First-principles data

| Crystal | Space group | System | Theory | Remark | Result | measured |
|---|---|---|---|---|---|---|
| Fe₂Si (diiron silicide) | I4/mmm | (001) slab, t_film = 8.8 Å | LDA | doubtful: it includes the strain energy of another functional's geometry | surface energy 3.72 J/m² | - |
| Zn6S5Se | P3m1 | - | PBE | - | lattice constant a 3.882 Å; lattice constant c 19.05 Å | - |
| Ti₃Ag₂TeP₆O₂₄ | R3 | - | PBEsol | - | hole mass (harmonic mean over directions) 3.293 m_e | - |
| SnGe(001) surface | Pmma | 12.3 Å layer with hydrogen surface passivation | LDA | doubtful: the gap is so narrow that the bands may be crossed or inverted | computed band gap 0.14 eV | - |
| Mg₂Li | P3̄m1 | Ag_Mg (next to 12 Mg), site fraction 1/16 | PBEsol | doubtful | substitution energy -0.26 eV | - |
| HfSrTe₆ | Amm2 | freestanding sheet, 2-layer-thick film | r²SCAN+D3(BJ)-ATM | - | density of states within about 0.2 eV of the Fermi level 0.333 states/eV per atom | - |
| δ′-niobium(III) nitride | P6₃/mmc | - | PBE | - | density of states within about 0.2 eV of the Fermi level 0.205 states/eV per atom; mean Fermi velocity 4.502 10⁵ m/s | - |
| B19 IrW(100) surface | Pmma | t_film = 13.3 Å | LDA | - | density of states within about 0.2 eV of the Fermi level 0.679 states/eV per atom | - |
| orthorhombic magnesium germanium nitride | Pna2₁ | neutral Geᵢ, 32-atom supercell, referenced to the pure elements | LDA | doubtful: it includes the strain energy of another functional's geometry | formation energy 6.92 eV | - |
| θ-aluminium oxide | C2/m | neutral V_O (site 1 of 3), 30-atom simulation cell | PBEsol | - | computed widest gap near the Fermi level 3.248 eV; computed gap between filled and empty levels 3.248 eV | undoped Al2O3 (θ, C2/m): band gap 7.4 eV |
| Sc5In3N8 | Cmm2 | - | PET-MAD-S 1.6+D3(BJ) (machine-learned potential) | - | elastic Debye temperature 674.1 K | - |
| MoN | P63/mmc | - | PBEsol | - | lattice constant a 2.829 Å; lattice constant c 11.30 Å | - |
| PtTiSi₂(100) surface | Pmn2₁ | t_film = 8.0 Å | PBEsol | - | mean distance to the nearest neighbour 2.499 Å; distance between the film's outermost nuclei 6.249 Å; shortest distance between two atoms 2.455 Å | - |
| Al₂GaP₃(010) surface | Cc | t_film = 17.5 Å | PBE | - | computed band gap 1.16 eV | - |
| Ca4Se3O | Pm-3m | - | MACE-MPA-0 (machine-learned potential) | - | formation energy -2.05 eV per atom | - |
| GeSi₅ | I4̄m2 | P_Si (site 1 of 3), site fraction 1/25 | PBEsol | - | substitution energy 0.21 eV | - |
| InTe (indium(II) telluride) | Fm3̄m | (001) slab, t_film = 15.7 Å | PET-OMAD-S (machine-learned potential) | - | surface energy 0.22 J/m² | - |
| Sr₃BaF₈ | C2/m | - | PBEsol | - | formation energy -3.91 eV per atom | - |
| Al₂GaN₃(112̄0) surface | P3̄m1 | t_film = 8.7 Å | PBEsol+D3 | doubtful: it includes the strain energy of another functional's geometry | surface energy 3.27 J/m² | - |
| Ca4Bi2O | I4/mmm | - | HSE06@PBE | - | computed smallest direct gap 1.942 eV | - |
| WSiC₂ | P3m1 | - | PBE | - | density of states within about 0.2 eV of the Fermi level 0.266 states/eV per atom; mean Fermi velocity 4.639 10⁵ m/s | - |
| MoTaTe₄ | P6̄m2 | neutral V_Te (next to 3 Ta), 24-atom simulation cell | r²SCAN+rVV10 | doubtful | density of states within about 0.4 eV of the Fermi level 0.351 states/eV per atom | - |
| Cu₂ThSi₂ | I4/mmm | La_Th, site fraction 1/5 | r2SCAN | - | density of states within about 0.4 eV of the Fermi level 0.248 states/eV per atom | - |
| Cs2PdI6 | Fm-3m | Pt substituting for Pd, 1 in 4 | MACE-MPA-0 (machine-learned potential) | - | substitution energy -0.39 eV | - |